Computed values

* wurtzite AlN, H-Zn pair (H(i)–Zn(Al)), net spin 1 μB at charge +1 and 0 μB at charge 0: r²SCAN (remark: one charge would lose its carrier to a band; such values missed their lab check) effective phonon energy ħΩ in charge state +1, along the +1/0 configuration coordinate 36 meV, E_rel (q = 0, from the q = +1 geometry) 0.40 eV, dimensionless Huang–Rhys coupling constant S for the defect relaxing in charge state 0 from its charge +1 geometry 6.2, effective phonon energy ħΩ in charge state 0, along the +1/0 configuration coordinate 44 meV, emission FWHM at 0 K for electron capture in charge state +1 0.43 eV
* monoclinic ZrO2 (P21/c), As on O's site, on the O site with 3 Zr neighbours at a mean 2.09 Å, net spin 1 μB at charge +6 and 0 μB at charge +5, in a metastable form at charge +6: HSE06 (remark: it has rearranged away from the named sites; one charge is never the lowest (negative U); an unsure charge correction; such values missed their lab check) effective phonon energy ħΩ in charge state +6, along the +6/+5 configuration coordinate 37 meV, E_rel (q = +5, from the q = +6 geometry) 1.31 eV, dimensionless Huang–Rhys coupling constant S for the defect relaxing in charge state +5 from its charge +6 geometry 30, effective phonon energy ħΩ in charge state +5, along the +6/+5 configuration coordinate 39 meV, emission FWHM at 0 K for electron capture in charge state +6 0.61 eV